Simulation summary

At the r2SCAN level, K2ZnZrSe3S [Cm] shows an electronic contribution to the dielectric constant from r2SCAN of 5.98. At the r2SCAN level, BiGeBO5 [P31] shows an electronic contribution to the dielectric constant from r2SCAN of 4.35. At the r2SCAN level, C53O [F-43m] shows an electronic contribution to the dielectric constant from r2SCAN of 8.03. According to r2SCAN, Ac2AgPO2 [P63/mmc] has an electronic contribution to the dielectric constant from r2SCAN of 7.38.